* amorphous Si3N4 with 4.3 NH2 and 4.3 NH per nm², RuO4 adsorbed on a full inhibitor layer of butylamine (bound by BuNH2 → C4H11N*; 1.7 per nm²), 1.16 nm² cell, gas at 10 Pa: transition-state theory on r2SCAN+rVV10 (remark: not checked against measurements; one patch of a glass that a learned potential made; the adsorbed precursor is ionized, so this holds only at about one per cell; the slab has a lower form; with estimated vibrations) base-10 logarithm of the equilibrium fractional coverage of the intact adsorbate at 250 °C, without reactions -0.3
* a-SiO2 (4.1 OH/nm²), MoO2Cl2 adsorbed on a full inhibitor layer of HCOOH (bound by HCOOH + OH* → CHO2* + H2O; 4.1 per nm²), at a gas pressure of 10 Pa, in a 1.45 nm² simulation cell: transition-state theory on r2SCAN+rVV10 (remark: not checked against measurements; one patch of a glass that a learned potential made; the slab has a lower form; with estimated vibrations) base-10 logarithm of the equilibrium fractional coverage of the intact adsorbate at 400 °C, without reactions -6.2
* a-HfO2 (6.7 OH/nm²), tetrakis(dimethylamido)hafnium adsorbed on a full inhibitor layer of aniline (bound by aniline + OH* → C6H6N* + H2O; 4.2 per nm²), less one molecule per cell,, at a gas pressure of 10 Pa, in a 1.19 nm² simulation cell: transition-state theory on HSE06-D3(BJ)//r2SCAN+rVV10 (remark: not checked against measurements; one patch of a glass that a learned potential made; with estimated vibrations) base-10 logarithm of the equilibrium fractional coverage of the intact adsorbate at 250 °C, without reactions -6.4
* clean (110) facet of W, NH3 adsorbed on a full inhibitor layer of (dimethylamino)trimethylsilane (bound by SiMe3(NMe2) → SiC5H14N* + ½ H2; 2.0 per nm²), at a gas pressure of 10 Pa, in a 1.48 nm² simulation cell: transition-state theory on rev-vdW-DF2//r2SCAN+rVV10 (remark: r2SCAN+rVV10 missed its lab check on layers' densities and losses; includes a rearrangement of the surface) base-10 logarithm of the equilibrium fractional coverage of the intact adsorbate at 250 °C, without reactions -9.5
* clean (111) facet of Cu, MoCl5 adsorbed on a full inhibitor layer of acetic acid (bound by AcOH → C2H3O2* + ½ H2; 6.7 per nm²), at a gas pressure of 10 Pa, in a 1.48 nm² simulation cell: transition-state theory on r2SCAN+rVV10 (remark: not checked against measurements; the adsorbed precursor is ionized, so this holds only at about one per cell; with estimated vibrations) base-10 logarithm of the equilibrium fractional coverage of the intact adsorbate at 400 °C, without reactions -4.1
* a-Al2O3 (7.2 OH/nm²), diethyl disulfide adsorbed, at a gas pressure of 10 Pa, in a 1.11 nm² simulation cell: transition-state theory on rev-vdW-DF2//r2SCAN+rVV10 (remark: not checked against measurements; one patch of a glass that a learned potential made; the slab has a lower form) base-10 logarithm of the equilibrium fractional coverage of the intact adsorbate at 250 °C, without reactions -4.3
* hydroxylated m-ZrO2(-111) slab carrying 4.5 bridging OH per nm², H2 adsorbed on a full inhibitor layer of bis(dimethylamino)dimethylsilane (bound by SiMe2(NMe2)2 + H* → SiC4H12N* + C2H7N; 2.3 per nm²), at a gas pressure of 10 Pa, in a 1.33 nm² simulation cell: transition-state theory on optB88-vdW//r2SCAN+rVV10 (remark: r2SCAN+rVV10 missed its lab check on layers' densities and losses) base-10 logarithm of the equilibrium fractional coverage of the intact adsorbate at 250 °C, without reactions -9.1
* wurtzite CoO(0001) with 5.7 bridging OH per nm² (a model of cobalt's native oxide), 3-hexyne adsorbed, 1.40 nm² cell, gas at 10 Pa: transition-state theory on r2SCAN+rVV10 (remark: not checked against measurements) base-10 logarithm of the equilibrium fractional coverage of the intact adsorbate at 250 °C, without reactions -6.1
* clean (0001) facet of Ru, (dimethylamino)trimethylsilane adsorbed, at a gas pressure of 10 Pa, in a 1.01 nm² simulation cell: transition-state theory on rev-vdW-DF2//r2SCAN+rVV10 (remark: this method missed its lab check on desorption) base-10 logarithm of the equilibrium fractional coverage of the intact adsorbate at 250 °C, without reactions -4.1
* a-TiO2 (4.1 OH/nm²), tricarbonyl(trimethylenemethane)ruthenium adsorbed on a full inhibitor layer of pyridine (bound by pyridine + H* → C5H6N*; 1.4 per nm²), at a gas pressure of 10 Pa, in a 1.46 nm² simulation cell: transition-state theory on HSE06-D3(BJ)//r2SCAN+rVV10 (remark: not checked against measurements; one patch of a glass that a learned potential made; the reference layer relaxed to a lower form; with estimated vibrations) base-10 logarithm of the equilibrium fractional coverage of the intact adsorbate at 250 °C, without reactions -6.4
* bare TiN(100), bis(ethylcyclopentadienyl)ruthenium adsorbed on a full inhibitor layer of dichlorodimethylsilane (bound by SiMe2Cl2 → SiC2H6Cl* + Cl*; 1.7 per nm²), less one molecule per cell,, 1.78 nm² cell, gas at 10 Pa: transition-state theory on r2SCAN+rVV10 (remark: not checked against measurements; with estimated vibrations) base-10 logarithm of the equilibrium fractional coverage of the intact adsorbate at 250 °C, without reactions -1.7
* clean (110) facet of Mo, Mo(CO)6 adsorbed on a full inhibitor layer of butyl(dimethylamino)dimethylsilane (bound by SiMe2(nBu)(NMe2) → SiC8H20N* + ½ H2; 2.0 per nm²), at a gas pressure of 10 Pa, in a 1.54 nm² simulation cell: transition-state theory on rev-vdW-DF2//r2SCAN+rVV10 (remark: not checked against measurements; with estimated vibrations) base-10 logarithm of the equilibrium fractional coverage of the intact adsorbate at 250 °C, without reactions -9.4
* a-WO3 with 4.1 OH/nm² (W native oxide model), MoO2Cl2 adsorbed on a full inhibitor layer of bis(dimethylamino)dimethylsilane (bound by SiMe2(NMe2)2 + 2 H* → SiC4H13N* + C2H7N; 2.0 per nm²), less one molecule per cell,, at a gas pressure of 10 Pa, in a 1.46 nm² simulation cell: transition-state theory on ωB97M-V//r2SCAN+rVV10 (remark: not checked against measurements; one patch of a glass that a learned potential made; with estimated vibrations) base-10 logarithm of the equilibrium fractional coverage of the intact adsorbate at 400 °C, without reactions -5.0
* bare Pt(111), acetic acid adsorbed, 1.07 nm² cell, gas at 10 Pa: transition-state theory on optB88-vdW//r2SCAN+rVV10 (remark: not checked against measurements; its electronic state is in doubt) base-10 logarithm of the equilibrium fractional coverage of the intact adsorbate at 250 °C, without reactions -6.1